According to Eliashberg theory (on r²SCAN's linear response, with PBEsol's spin-orbit correction), Ti2WGa in No. 123 has a twice the first moment of the Eliashberg function α²F(ω) of 207 meV² and a logarithmic average phonon frequency ω_log in r2SCAN, including any spin-orbit correction of 19.4 meV.
According to DFT-r2SCAN, Pr3Pt8Ga3 in No. 12 has a twice the first moment of the Eliashberg function α²F(ω) of 48.5 meV² and a r2SCAN logarithmically averaged phonon energy ħω_log of 8.1 meV.
At the DFT-r2SCAN level, Pd7Ga in Fm-3m shows a twice the first moment of the Eliashberg function α²F(ω) of 65 meV² and a logarithmic average phonon frequency ω_log in r2SCAN, including any spin-orbit correction of 10.6 meV.
At the DFT-r2SCAN level, Mg3Pt5 in No. 65 shows a twice the first moment of the Eliashberg function α²F(ω) of 58.4 meV² and a r2SCAN logarithmically averaged phonon energy ħω_log of 11.8 meV.
At the Eliashberg theory (on r²SCAN's linear response, with PBEsol's spin-orbit correction) level, Ca3Ag6Sn5 in No. 71 shows a twice the first moment of the Eliashberg function α²F(ω) of 65.1 meV² and a logarithmic average phonon frequency ω_log in r2SCAN, including any spin-orbit correction of 8.3 meV.
At the Eliashberg theory (on r²SCAN's linear response, with PBEsol's spin-orbit correction) level, SrPtIn4 in Cmcm shows a twice the first moment of the Eliashberg function α²F(ω) of 48.3 meV² and a logarithmic average phonon frequency ω_log in r2SCAN, including any spin-orbit correction of 9.0 meV.
According to DFT-r2SCAN, ZrSi2 in Cmcm has a twice the first moment of the Eliashberg function α²F(ω) of 226 meV² and a logarithmic average phonon frequency ω_log in r2SCAN, including any spin-orbit correction of 27.7 meV.
According to DFT-r2SCAN, Pr5Co2B6 in No. 166 has a twice the first moment of the Eliashberg function α²F(ω) of 184 meV² and a r2SCAN logarithmically averaged phonon energy ħω_log of 18.6 meV.
At the DFT-r2SCAN level, ThPtAl in No. 189 shows a twice the first moment of the Eliashberg function α²F(ω) of 47.5 meV² and a r2SCAN logarithmically averaged phonon energy ħω_log of 10.3 meV.
According to DFT-r2SCAN, Cu7Ag in No. 47 has a twice the first moment of the Eliashberg function α²F(ω) of 49.3 meV² and a logarithmic average phonon frequency ω_log in r2SCAN, including any spin-orbit correction of 16.6 meV.